Calculated properties

With GGA-PBEsol, we obtain for a neutral W vacancy in Ta2W2Ru (I4/mmm) (25-atom cell, from the pure elements) a ΔEf of 3.3 eV.
With GGA-PBEsol, we obtain for B_i^{×} in Y3PdIn2Al3 (P31m) (27-atom host supercell, chemical potentials taken from the elemental phases) a ΔEf of 1.3 eV.
With PET-OMAD-S (machine-learned potential), we obtain for Hf_Zr^{×} (site 1 of 4) in Hf3Zr4TiN8 (Cm) (48-atom host supercell, chemical potentials taken from the elemental phases) a ΔEf of 0.0 eV.
Calculations on a neutral vanadium self-interstitial in VPd3Au12 (P4/mmm) (32-atom host supercell, chemical potentials taken from the elemental phases) with SevenNet-0 (machine-learned potential) yield a ΔEf of 1.8 eV.
With r2SCAN+rVV10, we obtain for H_i^{×} in caesium manganese chloride (Pm-3m) (30-atom host supercell, chemical potentials taken from the elemental phases) (remark: doubtful: it includes the strain energy of another functional's geometry) a ΔEf of 2.0 eV.
Calculations on V_Lu^{×} in a sheet of LuH2Br (32-atom host supercell, chemical potentials taken from the elemental phases) with HSE (remark: doubtful: it includes the strain energy of another functional's geometry) yield a ΔEf of 6.8 eV.
Calculations on H_i^{×} in trisilver phosphate (R3c) (32-atom host supercell, chemical potentials taken from the elemental phases) with HSE (remark: doubtful: it includes the strain energy of another functional's geometry) yield a ΔEf of 1.1 eV.
With r²SCAN, we obtain for a neutral Ge vacancy (next to 2 Ge, 2 Pd and 4 Pt) in Pt7PdGe3Si5 (Pm) (32-atom cell, from the pure elements) a ΔEf of 0.5 eV.
With GGA-PBEsol, we obtain for a neutral Nb-on-Hf antisite (site 1 of 2) in TiHf2NbO8 (Cmm2) (24-atom cell, from the pure elements) a ΔEf of 2.5 eV.
With PET-OMat-S (machine-learned potential), we obtain for a neutral B interstitial in Mg3Ni4P4 (C2/m) (33-atom cell, from the pure elements) a ΔEf of 1.6 eV.
With PET-OMat-S (machine-learned potential), we obtain for H_i^{×} in Ru5Si3 (P63/mcm) (supercell of 32 atoms, under ruthenium-rich conditions) a ΔEf of -0.1 eV.
Calculations on Mg_Pd^{×} (site 4 of 4) in MgTi2Pd9 (P4/mmm) (48-atom host supercell, chemical potentials taken from the elemental phases) with HSE (remark: doubtful: it includes the strain energy of another functional's geometry) yield a ΔEf of -0.7 eV.